Simulation summary

theta-Al2O3 (C2/m, monoclinic), pair made of a missing Al atom and a Mg atom occupying an Al lattice site (V_Al–Mg_Al), at the energy minimum of the migration path by HSE06 (remark: a rival form or path lies close; the pair may not be bound; not checked against measurements) => relaxation volume (charge -4, Fermi level at the valence band top) 5.1 Å³, relaxation volume (charge -4, Fermi level at the conduction band bottom) -24.0 Å³
OH-terminated m-HfO2(-111) (terminal OH: 2.3 nm⁻², bridging OH: 2.3 nm⁻²), surface O atom (bonded to 3 Hf, and to Hf of the adsorbate; 1.5 Å below the adsorbate-free surface's top heavy atom) beside the adsorbed product of the step O-H* + O-Hf(NEt2)3* → (O)2Hf(NEt2)2* + HNEt2 (earlier: Hf(NEt2)4 binds at O-H and loses NEt2 as HNEt2), surface coverage 0.76 nm⁻² by r²SCAN+rVV10 (remark: the product may have lower forms) => shortest bond length O-Hf 2.17 Å, longest bond length O-Hf 2.27 Å, bond length O-Hf (to the adsorbate) 2.26 Å
BuSH adsorbed on bare W(110), adsorbed as the whole molecule, 0.88 per square nanometre by r²SCAN+rVV10 (remark: at best metastable, as a reacted form is lower in r2SCAN+rVV10) => deformation energy of the surface 0.10 eV, deformation energy of the adsorbate 0.06 eV, interaction energy of the deformed adsorbate and surface -2.32 eV, nonlocal dispersion term of the adsorption energy -0.54 eV
gaseous BCl2(O2CH)⁺, doublet, cation of: dichloro(formato)borane by ωB97X-D3(BJ) => Hirshfeld charge on the B atom 0.29 e, least positive Hirshfeld charge on one Cl atom 0.10 e, most positive Hirshfeld charge on one Cl atom 0.26 e, Hirshfeld charge on the formato ligand 0.34 e, Hirshfeld spin population on the B atom 0.01, lowest Hirshfeld spin population on one Cl atom 0.01
nitrogen vacancy point defect sitting on the 180° wall between polar domains, wall plane (11-20), in AlN with the wurtzite (B4) structure, armchair inversion domain boundary, defect charge state +3, one defect per 107 Å² of wall area, wall kept planar as it moves by HSE06 on r²SCAN+rVV10 geometries (remark: not checked against measurements; uncorrected for its images' field, which can attract the wall) => barrier for the wall to step through the defect (easier direction) 1.642 eV, barrier for the wall to step through the defect (harder direction) 1.643 eV, highest overall climb for the wall to pass the defect (easier direction) 2.437 eV, highest overall climb for the wall to pass the defect (harder direction) 2.642 eV
amorphous RuO2 film on Ru(0001) bearing 3.8 OH/nm² (model of the native oxide on Ru), reaction O-H* + MoF6 → O-MoF5* + HF, 1.57 nm² periodic slab model by rev-vdW-DF2//r²SCAN+rVV10 (remark: not checked against measurements; its electronic state is in doubt; one patch of a glass that a learned potential made; the reference surface relaxed to a lower form) => desorption energy of the gaseous product 0.63 eV
an isolated pair of neutral B and Tc atoms, lowest electronic state found, relative to the separate atoms by scalar-relativistic ωB97M-V (remark: not checked against measurements) => interaction energy (1.5 Å apart) -2.835 eV
gaseous ReO3Br⁺, doublet, cation of: bromotrioxorhenium by ωB97X-D3(BJ) => Hirshfeld charge on the Re atom 0.99 e, least positive Hirshfeld charge on one O atom -0.11 e, most positive Hirshfeld charge on one O atom 0.01 e, Hirshfeld charge on the Br atom 0.22 e, Hirshfeld spin population on the Re atom -0.06, lowest Hirshfeld spin population on one O atom 0.10
P–Ru pair (neutral atoms, isolated), lowest unrestricted SCF solution located by scalar-relativistic PBE0 (remark: unlike r2SCAN's) => net number of unpaired spins (0.7 Å apart) 1
CN on Te's site in free-standing monolayer 2H-MoTe2 by dielectric-dependent range-separated hybrid r²SCAN (remark: the defect holds the carrier little better than the perfect sheet does; such values missed their lab check) => transition level above valence band (-1/-2) 2.00 eV, transition level below conduction band (-1/-2) -0.09 eV, transition level relative to the vacuum level (-1/-2) -3.40 eV
clean C54-TiSi2(001), Cl atom (bonded to Ti of the surface) of reacted TaCl5 (split into Cl4Ta (on Si and Ti) and Cl (on Ti)), surface coverage 0.64 nm⁻² by PBEsol ΔSCF on r²SCAN+rVV10 geometries (remark: not checked against measurements; the thin slab distorts; the surface is metastable, as it has a lower form; other products may be lower) => core-level Cl 2p3/2 binding-energy shift (relative to Cl bonded to Ta in gaseous TaCl5, the mean over its unlike such atoms, after adding the adsorbate-free surface's work function) -3.99 eV
IrAl (Pm-3m, cubic), free-standing (110) slab, 1.06 nm thick,, 5 layers of atoms, upper face decorated with ordered nitrogen adatoms at an areal density of 7.9 nm⁻² by RPBE on rescaled r²SCAN geometries (remark: this method missed its lab check on elements' work functions) => work function (mean of the top and bottom faces) 5.31 eV
bare Ru(0001) surface, reaction C4H10O3P* + H2 → BuPO3H2 + H* at a full inhibitor layer of butylphosphonic acid (bound by BuPO3H2 → PC4H10O3* + ½ H2; 5.7 per nm²), A = 1.57 nm², P = 10 Pa by transition-state theory on r²SCAN+rVV10 (remark: this method missed its lab check on layers' densities and losses; includes a rearrangement of the surface; other bonds change too) => log10 of the net rate per site in s⁻¹, ignoring competing reactions (150 °C) -7.3, log10 of the net rate per site in s⁻¹, ignoring competing reactions (250 °C) -4.0, log10 of the net rate per site in s⁻¹, ignoring competing reactions (350 °C) -2.8, log10 of the net rate per site in s⁻¹, ignoring competing reactions (450 °C) -2.1
solid Zn(hfac)2, molecular crystal in C2/c with Z = 4 in the primitive cell, ordered approximant of a disordered structure by PBE0-D4//rev-vdW-DF2 (remark: the same calculation in rev-vdW-DF2 missed its lab check on differences between like compounds; melting and decomposition are ignored; this method overstates metal-organics' vapor pressures, on average over tenfold; a very soft mode may overstate the entropy and pressure) => log10 of the vapor pressure in Pa (25 °C) 2.1, log10 of the vapor pressure in Pa (75 °C) 4.4, log10 of the vapor pressure in Pa (125 °C) 6.1, sublimation temperature at a vapor pressure of 1 Torr 299 K
wurtzite CoO(0001) with 5.7 bridging OH per nm² (a model of native cobalt oxide), reaction MoCl5 → MoCl5* (between the inhibitors) at a full inhibitor layer of aniline (bound by aniline + OH* → C6H6N* + H2O; 3.6 per nm²), A = 1.40 nm², P = 10 Pa by transition-state theory on r²SCAN+rVV10 (remark: not checked against measurements; from a constrained structure, not a true saddle; its electronic state is in doubt; the adsorbed precursor is ionized, so this holds only at about one per cell; the product can fall back, so it assumes a further step that takes 1 s; the top may be a constrained point on the way into the layer; with estimated vibrations) => log10 of the net rate per site in s⁻¹, ignoring competing reactions (250 °C) 4.1, log10 of the net rate per site in s⁻¹, ignoring competing reactions (400 °C) 4.1, log10 of the net rate per site in s⁻¹, ignoring competing reactions (550 °C) 3.1
an isolated pair of neutral K and Bi atoms, lowest electronic state found, relative to the separate atoms by scalar-relativistic ωB97M-V (remark: not checked against measurements) => interaction energy (0.3 Å apart) 9062.7 eV, interaction energy (0.35 Å apart) 6115.3 eV, interaction energy (0.4 Å apart) 4236.8 eV, interaction energy (0.45 Å apart) 3013.9 eV, interaction energy (0.5 Å apart) 2208.4 eV, interaction energy (0.6 Å apart) 1267.4 eV